## amorphous gallium zinc oxide with an atomic Ga:Zn ratio of 1:1, Zn atom (bonded to 5 O; to 4 O without the defect; 3.97 Å from the defect) at an O vacancy (charge +2; the missing O was bonded to 2 Ga and 1 Zn; nearest metals Ga at 2.0 Å, Ga at 2.1 Å, Zn at 2.5 Å, Ga at 3.3 Å and Ga at 3.4 Å)
HSE06 on r2SCAN geometries results
remark: such values missed their lab check; a learned potential made the glass
⁶⁷Zn quadrupolar coupling constant C_Q: -27.1 MHz

## amorphous In-Ga-Zn oxide (In:Ga:Zn = 1:3:6), Zn atom (bonded to 4 O; 3.81 Å from the defect) at interstitial H (charge -1; as H on metal; nearest metals Zn at 1.7 Å, Zn at 1.7 Å, Ga at 2.9 Å, Zn at 3.1 Å and Ga at 3.4 Å)
HSE06 on r2SCAN geometries results
remark: such values missed their lab check; a learned potential made the glass; usually not the lowest form at this charge
⁶⁷Zn quadrupolar coupling constant C_Q: -19.4 MHz

## amorphous gallium zinc oxide with an atomic Ga:Zn ratio of 1:5, Zn atom (bonded to 4 O; 3.61 Å from the defect) (the lower in coupling of 2 such) at an O vacancy holding one H (charge -1; as H on metal; the missing O was bonded to 4 Zn; nearest metals Zn at 1.9 Å, Zn at 2.0 Å, Zn at 2.1 Å, Zn at 2.2 Å and Zn at 3.4 Å)
r2SCAN results
remark: such values missed their lab check; a learned potential made the glass; it may ionize in a larger cell; metals trap two of the electrons, and in HSE06 such forms are almost never as stable as charge +1
⁶⁷Zn quadrupolar coupling constant C_Q: 18.2 MHz
η (EFG): 0.77

## amorphous gallium zinc oxide with an atomic Ga:Zn ratio of 1:2, Zn atom (bonded to 3 O and 2 H; to 4 O without the defect; 1.70 Å from the defect) at an O vacancy holding two H (charge 0; as two H on metals; the missing O was bonded to 2 Ga and 1 Zn; nearest metals Zn at 1.7 Å, Ga at 2.3 Å, Ga at 2.3 Å, Zn at 3.4 Å and Ga at 3.4 Å)
r2SCAN results
remark: such values missed their lab check; a learned potential made the glass
⁶⁷Zn quadrupolar coupling constant C_Q: 11.9 MHz
η (EFG): 0.58

## a-InGaZnO4 at a low density of 5.24 g/cm³, Zn atom (neighbours O at 1.95, 1.99 and 2.03 Å; H at 1.65 Å; nearest metal Ga at 2.74 Å; 1.65 Å from the defect) at an O vacancy with one H 2.1 Å away (charge -1; as H on metal; the missing O was bonded to 2 Ga and 1 Zn; the metals nearest to the vacant site are Ga at 1.4 Å, Ga at 1.4 Å, Zn at 1.9 Å, Ga at 3.8 Å and In at 3.8 Å)
HSE06 on r2SCAN geometries results
remark: such values missed their lab check; a learned potential made the glass; metals trap two of the electrons, and in HSE06 such forms are almost never as stable as charge +1
⁶⁷Zn quadrupolar coupling constant C_Q: 16.6 MHz
η (EFG): 0.83

## non-crystalline In–Ga–Zn oxide with [In]:[Ga]:[Zn] = 3:2:1, Zn atom (bonded to 4 O; 3.56 Å from the defect) at an O vacancy holding one H (charge -1; as H on metal; the missing O was bonded to 2 In and 1 Ga; nearest metals Ga at 1.7 Å, In at 1.8 Å, In at 2.2 Å, Ga at 3.1 Å and Ga at 3.4 Å)
r2SCAN results
remark: such values missed their lab check; a learned potential made the glass; it may ionize in a larger cell; metals trap two of the electrons, and in HSE06 such forms are almost never as stable as charge +1
⁶⁷Zn quadrupolar coupling constant C_Q: 24.6 MHz
η (EFG): 0.02

## non-crystalline In–Ga–Zn oxide with [In]:[Ga]:[Zn] = 2:1:3, Zn atom (bonded to 4 O; 2.73 Å from the defect) at interstitial H (charge -1; as H on metal; nearest metals Zn at 1.7 Å, In at 1.8 Å, Zn at 2.7 Å, Zn at 2.8 Å and Zn at 3.0 Å)
LAK on r2SCAN geometries results
remark: such values missed their lab check; a learned potential made the glass; usually not the lowest form at this charge; includes a lasting rearrangement of the glass
⁶⁷Zn quadrupolar coupling constant C_Q: 28.5 MHz

## non-crystalline In–Ga–Zn oxide with [In]:[Ga]:[Zn] = 2:1:2, Zn atom (bonded to 4 O; 2.67 Å from the defect) at an O vacancy holding two H (charge +2; as one H on metal and a hydroxyl; the missing O was bonded to 2 In and 1 Zn; nearest metals In at 1.8 Å, Zn at 2.5 Å, Zn at 2.7 Å, In at 2.8 Å and Zn at 3.2 Å)
HSE06 on r2SCAN geometries results
remark: such values missed their lab check; a learned potential made the glass; the structure isn't a minimum in HSE06; includes a lasting rearrangement of the glass
⁶⁷Zn quadrupolar coupling constant C_Q: -19.2 MHz